Simulation summary

formula  space group  system  theory  remark  result
SnSrLi2Se4  I-42m, no. 121  -  BLYP  doubtful: it includes the strain energy of another functional's geometry  E_f -1.19 eV/atom
CaBa4O5  I4/m, no. 87  -  HSE06  -  calculated VBM–CBM gap 3.52 eV
MnCd3S3Se  Amm2, no. 38  -1% (001) biaxial strain  PBEsol  -  net magnetic moment μ 0.62 μB/atom
PtCo2SiGe  Amm2, no. 38  -  LDA  -  net magnetic moment μ 0.00 μB/atom
AgTmSe2  P-42_1m, no. 113  -  PBEsol  -  DOS near EF (about ±0.2 eV) 2.036 states/eV per atom; spin polarization near EF -78.57 %; highest spin magnetic moment among all atomic sites 1.531 μ_B
AgBaPO4  P-42c, no. 112  -  r2SCAN  -  harmonic average of the effective mass of holes over crystal directions 2.022 mₑ; median optical transition energy 10.82 eV; total-energy difference E − E(ordered I-4) 57.46 meV/atom
Pt3Co3ReMn2V3  P-1, no. 2  -  PBEsol  doubtful  net magnetic moment μ 0.27 μB/atom
Ga2SeS  R3m, no. 160  +2% (0001) biaxial strain  r2SCAN+D4  -  harmonic average of the effective mass of holes over crystal directions 0.390 mₑ; E_strained − E_unstrained 6.943 meV/atom; average in-plane normal stress (+ tensile, − compressive) 2.498 GPa